H interstitial in 1:3:2 (In:Ga:Zn) amorphous In-Ga-Zn oxide, simulation cell of 168 atoms, sample ID 5; hybrid DFT (HSE06) (remark: a learned potential made the glass; not checked against measurements; the RPA puts such levels lower in energy); thermodynamic transition level (+1/-1) below E_C (most favorable site per charge state, only hydride configurations at q = -1): -0.72 eV; CTL (+1/-1) depth from the CBM, most stable site at each charge: -0.58 eV
homolytic cleavage of the Ta–Cl bond in gaseous TaCl; CCSD(T)//ωB97X-D3(BJ) (remark: not checked against measurements; a ground state's spin is unsure; an atom's spin-orbit lowering may be too small); dissociation energy at 0 K: 4.29 eV
single Co adatom on Nb(1 ML, pseudomorphic)/Mo(110); transition-state theory on r²SCAN+rVV10 (remark: not checked against measurements; functionals disagree on its spin; the added element's arrangement is assumed); single-path hopping rate in the most favourable direction at 25 °C: 6.4e+06 s⁻¹; single-path hopping rate in the most favourable direction at 100 °C: 8e+07 s⁻¹; single-path hopping rate in the most favourable direction at 250 °C: 1.4e+09 s⁻¹; single-path hopping rate in the most favourable direction at 400 °C: 7.1e+09 s⁻¹
oxygen vacancy in amorphous In–Ga–Zn–O (In:Ga:Zn = 4:1:1), site average; HSE06 (relaxed in HSE06) (remark: a learned potential made the glass; not checked against measurements; the RPA puts such levels lower in energy; leaves out sites that trap nothing, so probably too deep for the whole film; some of its traps are shallow in r2SCAN, and may ionise in a larger cell); (2+/0) level's depth below the conduction band minimum: -0.35 eV; trap depth below E_C of the (+2/0) level, after any downhill migration hop in each charge state: -0.58 eV; ε(+2/0) referenced downward from E_CBM, both charge states constrained to one site: -0.17 eV
Si0.5Ge0.5(100)-(2×1), with one H on each dimer atom, etch step (*Ge)(*GeH)(*Si)SiH + H2O(g) + H2O(g) → (*Ge)(*GeH)(*Si)Si(OH) + H2(g) + H2O(g) (H2O replacing H, with a second H2O as the proton's relay), at a site where one Si atom starts bonded to H at 1.49, Si at 2.36, Ge at 2.40, Ge at 2.45 Å, 1.22 nm² cell; r²SCAN+rVV10 (remark: not checked against measurements; one random arrangement of the alloy); ΔE_co-ads of the two molecules prior to reaction (negative means binding): -0.67 eV; overall reaction energy, separated reactants to separated products: -0.62 eV; energy of the adsorbed product state with respect to the separated reactants: -1.10 eV; desorption energy of the two gaseous products together: 0.48 eV
overall reaction IrH(PF3)4 (g) + 2 O2 (g) → Ir (s) + 4 POF3 (g) + 1/2 H2 (g); ωB97M-V with measured sublimation enthalpies (remark: this method missed its lab check); ΔH(298 K) of reaction: -9.17 eV
transition state for gas-phase ligand exchange between MoO2Cl2 and SiH2I2 to give MoO2ClI and SiH2ClI, S = 0 pathway; ωB97X-D3(BJ); length of the forming Si–Cl bond: 2.29 Å; MBO(Si···Cl) for the bond being formed: 0.69
hafnon (hafnium orthosilicate), V_O–H_i, charge -2, spin 1/2, about C1 symmetry, nucleus: Hf with 1 H at 1.86 Å and 6 O at 2.20 to 2.64 Å, with the most spin; DD-PBE0 on HSE06 geometries (remark: hardly checked against measurements for such a metal; the orbital term is left out, and may be large; the isotropic part lacks core polarization); A_iso(¹⁷⁷Hf): -42.0 MHz; ¹⁷⁷Hf anisotropic hyperfine parameter b (A∥ = a + 2b): -9.39 MHz
diamond cubic silicon (No. 227), Re_i center, charge 0, spin 1/2, about D2 symmetry, nucleus: Si with 4 Si at 2.32 to 2.39 Å and 1 Re at 2.45 Å, 2.45 Å from the atom with the most spin, mean of 4 alike; hybrid DFT (HSE06) (remark: sensitive to the k-mesh; the isotropic part lacks core polarization); isotropic hyperfine constant a(²⁹Si): -8.90 MHz; b(²⁹Si) (A∥ = a + 2b): -9.88 MHz
o-Hf0.5Zr0.5O2(100) on a-SiO2, Hf atom (bonded to 7 O at 2.06 to 2.26 Å; 3.7 Å into the orthorhombic Hf0.5Zr0.5O2 from the interface) in a stack; PBEsol ΔSCF on HSE06 geometries (remark: atoms' shifts narrowly missed their lab check; one small model of the interface; the alloy is an ordered stand-in; the frozen core made Hf's shifts 21% too large in test molecules); Hf 4f core-level shift (CLS) from the average BE inside the orthorhombic Hf0.5Zr0.5O2 layer: -0.01 eV; initial-state part of the Hf 4f shift (relative to the mean line inside the orthorhombic Hf0.5Zr0.5O2): -0.03 eV; final-state (screening) part of the Hf 4f shift (relative to the mean line inside the orthorhombic Hf0.5Zr0.5O2): 0.02 eV
HZO (No. 7), V_O center, polar orthorhombic phase, Hf and Zr in alternate (001) planes, charge -2, on the O site with 2 Hf at 2.13 to 2.25 Å and 2 Zr at 2.13 to 2.26 Å, atom: O with 1 Hf at 2.08 Å and 2 Zr at 2.11 to 2.23 Å, 4.2 Å from the defect; HSE06 ΔSCF on r²SCAN geometries (remark: such values missed their lab check); O 1s BE shift referenced to the same crystallographic site in the pristine host: -0.71 eV; O 1s XPS chemical shift vs. the mean of all oxygen sites in the defect-free crystal: -0.94 eV
hexafluorobutadiene adsorbed on amorphous Al2O3 with 7.2 F per nm², not dissociated, surface concentration 0.90E14 cm-2; RPBE-D3//r²SCAN+rVV10 (remark: not checked against measurements; one small patch, and a learned potential made the glass; the surface is metastable, as it has a lower form); adsorption energy E_ads (negative = exothermic): -0.57 eV
gas-phase dissociative ionization e⁻ + SiH3(NHtBu) → SiH3 + NHtBu⁺ (rearranged) + 2 e⁻; CCSD(T)//ωB97X-D3(BJ) (remark: not checked against measurements); reaction threshold energy from thermochemistry at 0 K: 9.15 eV
an O vacancy with added H near the interface of amorphous SiO2 on amorphous InGaZnO4 (model 2), 6.4 Å into the amorphous InGaZnO4 from interface 2; hybrid DFT (HSE06) (remark: one site in one model; includes a wider rearrangement of the stack; a lower structure may be missing; the passivant doesn't stay bonded at the defect; not checked against measurements); E_b(H) at E_F = E_V of a-InGaZnO4 (vs. free H atom, E_b > 0 means bound): 5.41 eV; energy released on binding a free H atom, with the Fermi level at mid-gap of amorphous InGaZnO4: 4.10 eV; hydrogen binding energy (positive when bound, relative to the free atom) for E_F at the bottom of the conduction band of amorphous InGaZnO4: 2.79 eV
amorphous In-Ga-Zn oxide (In:Ga:Zn = 1:2:1), Zn atom (bonded to 4 O; 3.91 Å from the defect) at interstitial H (charge -1; as H on metal; nearest metals In at 1.8 Å, In at 2.6 Å, In at 3.2 Å, In at 3.4 Å and Ga at 3.4 Å); HSE06 on r²SCAN geometries (remark: such values missed their lab check; a learned potential made the glass; usually not the lowest form at this charge); C_Q(⁶⁷Zn): -15.7 MHz
clean Ru(0001) surface, C atom (bonded to 2 H and 2 C; one of 2 alike) of intact adsorbed (benzene)(1,3-cyclohexadiene)ruthenium, adsorbate coverage of 0.99 per nm²; r²SCAN on r²SCAN+rVV10 geometries (remark: partly dissociated, with a bond stretched by over 18%; at best metastable, as a reacted form is lower; the hole is probably overscreened in this small cell; a charge-transfer final state, so the main line may lie higher); Bader charge on C in the core-hole state, including the charge of the hole: -1.04 e; Bader electrons gained by the adsorbate upon core-hole creation (overestimates the charge transfer): 0.81